DFT results

Crystal & Space group & Case & lab value & Method & Remark & Result \\
\hline
Hf$_5$CP$_3$N & Cm, no. 8 & - & - & PET-OMat-S (machine-learned potential) & - & mean atomic volume 16 Å³ per atom \\
zinc-blende AlP(110) surface & - & 15.6 Å thin film & bulk AlP (F-43m): band gap = 2.45 eV (300 K, indirect) & HSE06 & - & computed VBM–CBM gap 2.0 eV \\
MoReS$_4$ & C2/m, no. 12 & two-dimensional crystal, 1-layer-thick film & - & PBE+D3(BJ) & - & cleavage energy 0.6 J/m² \\
ZrSnS4 & Imma & (110) surface, 10.2 Å film & - & LDA & - & ionisation energy 6.4 eV \\
MgPbS$_2$ & Pmmn, no. 59 & - & - & HSE06@PBE & - & computed VBM–CBM gap 1.7 eV \\
Ni$_3$Fe & - & (111)-oriented film, approximately 8 Å thick & - & r²SCAN & - & E$_{vac}$ − E$_F$ 5.1 eV \\
β-GaAlO$_3$ & - & - & - & r2SCAN+D4 & doubtful: it includes the strain energy of another functional's geometry & formation energy -2.8 eV atom⁻¹ \\
B1 YN(001) surface & - & 14.7 Å thin film & - & PBEsol & doubtful: it includes the strain energy of another functional's geometry & specific surface energy 1.1 J/m² \\
BaMg$_2$Bi$_2$ & P-3m1, no. 164 & point defect $\mathrm{Te_{Bi}}$, 1/12 substitution & - & PBEsol & - & energy of substitution -0.5 eV \\
ordered In$_{0.6}$Al$_{0.4}$As & Imm2, no. 44 & - & - & PBE+D3 & - & CBM effective mass 0.05 m_0 \\
BiSb$_3$S$_3$Te$_3$ & P1, no. 1 & - & - & PBE+D3(BJ) & - & lattice constant a 4.109 Å; b-axis lattice constant 7.083 Å; unit-cell parameter c 9.827 Å \\
Na$_2$TeO$_3$(100) surface & Pma2, no. 28 & 21.2 Å thin film & - & r²SCAN & - & nearest-neighbor distance averaged over all atoms 2.027 Å; z$_{max}$ − z$_{min}$ of the slab's atomic positions 18.75 Å \\
ordered Ge$_{0.5}$Si$_{0.5}$O$_2$ & Cmmm, no. 65 & point defect $\mathrm{N_{O}}$ (next to 2 Ge and 1 Si), 1/16 substitution & - & LDA & doubtful: it includes the strain energy of another functional's geometry & energy of substitution 4.3 eV \\
ordered W$_{0.5}$Mo$_{0.5}$Se$_2$ & P-6m2, no. 187 & Mo-site vanadium, doped at 1 in 4, biaxially strained by +2.4% in the (0001) plane & - & LDA & doubtful: it includes the strain energy of another functional's geometry & energy of substitution -0.1 eV \\
Janus SnSSe & - & two-dimensional crystal, 3-layer slab & - & HSE06@PBE & doubtful & electron affinity (EA) 5.6 eV \\
ZnPS$_3$ & C2/m, no. 12 & two-dimensional crystal, 1-layer-thick film & - & rev-vdW-DF2 & - & directional harmonic mean hole mass ⟨1/m$_h$*⟩⁻¹ 0.495 m_0 \\
InS & P-6m2, no. 187 & two-dimensional crystal, 4-layer slab & - & LDA & - & electron affinity (EA) 5.2 eV \\
PbSe & - & (110)-oriented film, ~9 Å thick, outermost Pb replaced by Mg & - & HSE06@PBE & - & computed minimum direct energy gap 2.326 eV \\
Li$_2$MgZrO$_4$(100) surface & I-4m2, no. 119 & 8.4 Å thin film & - & HSE06 & - & ionisation energy 6.3 eV \\
Al$_3$Co(111) surface & Pm-3m, no. 221 & 6.5 Å thin film & - & PBE & doubtful: it includes the strain energy of another functional's geometry & specific surface energy 0.8 J/m² \\
BaSrZnWO$_6$ & F-43m, no. 216 & - & - & PBEsol & - & mean atomic volume 13 Å³ per atom \\
RuCuAl$_4$ & R-3m, no. 166 & neutral point defect $\mathrm{Al_{Ru}}$, supercell of 24 atoms & - & r²SCAN & - & density of states within about 0.4 eV of the Fermi energy 0.384 states/eV per atom \\
BeZnSe$_2$(11-20) surface & P3m1, no. 156 & 7.7 Å thin film & - & PBE & - & ionisation energy 5.9 eV \\
LaLuZr$_2$O$_7$ & Imma, no. 74 & - & - & PBEsol & doubtful: the cell and its end members may not have kept one structure & alloy formation enthalpy from the Fd-3m parent compounds La$_2$Zr$_2$O$_7$ and Lu$_2$Zr$_2$O$_7$ 5.638 meV atom⁻¹ \\